First-principles data

Co7Ge3 (space group C2/m), (100) surface, 12.0 Å film by DFT-PBEsol → surface energy 1.8 J/m²
Ge4SeTe3 (space group P2/c), (110) surface, 10.4 Å film by DFT-PBEsol (remark: doubtful: the cells may differ in a second way, such as a distortion that only some of them made, so their differences needn't come from the stated change) → surface energy 0.3 J/m²
LiSrP (space group P-6m2), (11-20) surface, 4.2 Å film by DFT (LDA) (remark: doubtful: it includes the strain energy of another functional's geometry) → surface energy 0.7 J/m²
Ru2TiGe (110) surface (space group Fm-3m, no. 225), 10.6 Å film by hybrid DFT (HSE06) (remark: doubtful: it includes the strain energy of another functional's geometry) → surface energy 2.7 J/m²
Ta3NbC2N2 (space group P-6m2), (11-20) surface, 4.5 Å film by PET-OMat-S (machine-learned potential) → surface energy 2.6 J/m²
Rb5H3Cl2 (space group C2/m), (010) surface, 6.5 Å film by PET-OMAD-S+D3(BJ) (machine-learned potential) (remark: doubtful: the cells may differ in a second way, such as a distortion that only some of them made, so their differences needn't come from the stated change) → surface energy 0.4 J/m²
Bi2TiHf3P2 (11-20) surface (space group P3m1, no. 156), 5.6 Å film by hybrid DFT (HSE06) (remark: doubtful: it includes the strain energy of another functional's geometry) → surface energy 1.4 J/m²
Y2NiZnO6 (space group R-3), (11-20) surface, 10.9 Å film by hybrid DFT (HSE06) → surface energy 1.1 J/m²
Al3RuTa2 (10-10) surface (space group P63/mmc, no. 194), 4.4 Å film by DFT (r2SCAN) → surface energy 2.1 J/m²
Au2Nb (11-20) surface (space group P6/mmm, no. 191), 9.2 Å film by hybrid DFT (HSE06) (remark: doubtful: it includes the strain energy of another functional's geometry) → surface energy 2.0 J/m²
ZnCuPt2 (100) surface (space group I4/mmm, no. 139), 5.9 Å film by PET-MAD-S 1.6 (machine-learned potential) → surface energy 1.9 J/m²
Sr3As2 (space group Immm), (010) surface, 8.9 Å film by TM (remark: doubtful: it includes the strain energy of another functional's geometry) → surface energy 0.5 J/m²
Pd5Rh (101) surface (space group P4/mmm, no. 123), 5.3 Å film by DFT (r2SCAN) → surface energy 1.9 J/m²
GaZnFe4 (010) surface (space group C2/m, no. 12), 4.0 Å film by optB88-vdW (remark: doubtful: it includes the strain energy of another functional's geometry) → surface energy 2.3 J/m²
Pt3S4Te2 (110) surface (space group C2/m, no. 12), 11.3 Å film by mBEEF (remark: doubtful: it includes the strain energy of another functional's geometry) → surface energy 1.0 J/m²
NiAl2 (space group I4/mmm), (100) surface, 6.0 Å film by EAM (force field) → surface energy 1.4 J/m²
Pd8AgZn2 (space group C2/m), (100) surface, 6.5 Å film by DFT-PBEsol → surface energy 1.8 J/m²
Zn2Cd3S3Se2 (100) surface (space group Imm2, no. 44), 4.0 Å film by hybrid DFT (HSE06) → surface energy 0.3 J/m²
BaIr (space group P63/mmc), (11-20) surface, 5.3 Å film by DFT-PBEsol → surface energy 0.6 J/m²
Sc5SiS5 (100) surface (space group C2/m, no. 12), 11.0 Å film by DFT-PBEsol → surface energy 1.6 J/m²
Zn2Au2MgSr (11-20) surface (space group P-3m1, no. 164), 6.7 Å film by DFT-PBEsol → surface energy 1.0 J/m²
TiW2HfO8 (100) surface (space group Imm2, no. 44), 10.1 Å film by DFT (r2SCAN) → surface energy 1.0 J/m²
CuIrS2 (space group C2/m), (100) surface, 11.7 Å film by DFT (r2SCAN) → surface energy 1.0 J/m²
Sn2ZnBeAs4 (100) surface (space group I-4, no. 82), 14.3 Å film by r2SCAN+SOC (remark: doubtful: it includes the strain energy of another functional's geometry) → surface energy 0.9 J/m²